compound & case & method & remark & out-of-plane electric field E$_{z}$ inside the film (negative if antiparallel to P) [MV/cm] \\
\hline
polar Pca2_1 Hf$_{0.5}$Zr$_{0.5}$O$_{2}$(001) slab between the (110) faces of two tungsten electrodes shorted together & thickness 8 cation planes, ordered alloy, bcc W electrodes strained onto the film, abrupt single-domain, P with respect to cubic fluorite, top interface with its first electrode layer replaced by Ta, P directed toward the top & PBEsol on r²SCAN+rVV10 geometries & not checked against measurements & -0.3 \\